Computed values

When the reaction InCH3(g) → InCH3* (adsorption of a growth species) on clean AlAs(110) slab (calculated in a cell of 1.36 square nanometers) is calculated with r²SCAN+rVV10 (remark: charges from the smooth valence density), the Bader charge of the adsorbed In atom is 0.39 e and the Bader charge of the adsorbed C atom is -0.36 e.